Simulation summary

- monoclinic Ni4 S5 Se1 Sn2 (Cm, No. 8): r²SCAN bulk modulus 63 GPa
- Au2SnSb (R-3m): GGA-PBEsol bulk modulus 91 GPa
- cubic Au1 Ti1 Zn2 (Fm-3m, No. 225): GGA-PBEsol bulk modulus 142 GPa
- tetragonal Co1 In4 Ni1 Sc6 (I4/mmm, No. 139): MACE-MPA-0 (machine-learned potential) bulk modulus 74 GPa
- tetragonal Ag1 Co1 Hf4 (P4/mmm, No. 123): r²SCAN (remark: doubtful) bulk modulus 124 GPa
- orthorhombic Cu4 Ni7 Pd1 Sn4 (Pmmm, No. 47): GGA-PBEsol bulk modulus 170 GPa
- MgB2S4 (I4/m): MACE-MPA-0 (machine-learned potential) bulk modulus 40 GPa
- rhombohedral Pd3 Pu2 Zn1 (R-3m, No. 166): SevenNet-0 (machine-learned potential) (remark: doubtful: it relaxed to a cell whose proportions differ from the given one's by over 8%) bulk modulus 97 GPa
- orthorhombic Au2 Cu1 La1 (Cmcm, No. 63): r²SCAN bulk modulus 84 GPa
- tetragonal Ga2 Zn1 Zr1 (P4/mmm, No. 123): r²SCAN bulk modulus 114 GPa
- monoclinic B4 Co2 Ni1 Pt1 (Cm, No. 8): r²SCAN bulk modulus 296 GPa
- orthorhombic Ca1 Co1 Ga4 (Pmma, No. 51): GGA-PBEsol bulk modulus 81 GPa